formula  case  method  ground-state q_Bader(Al) [e]  Δq_Bader(Al) relative to the pristine bulk [e]
alpha-Al2O3  point defect Br_O, charge +1, atom: Al with 5 O at 1.75 to 2.10 Å and 1 Br at 2.31 Å, 2.3 Å from the defect  r2SCAN meta-GGA  2.49  -0.02